## trigonal PtNi3Cu2Al4 (space group P3m1), Ga atom occupying an Al lattice site (Ga_Al) (next to 3 Al, 2 Ni and 3 Pt), 1 in 16
HSE06 hybrid DFT results
density of states N(E) averaged over approximately E_F ± 0.4 eV: 0.357 states/eV per atom

## rhombohedral Nb3N2 (space group R-3c), neutral N monovacancy (V_N), 40-atom cell
DFT (PBEsol) results
density of states N(E) averaged over approximately E_F ± 0.4 eV: 0.448 states/eV per atom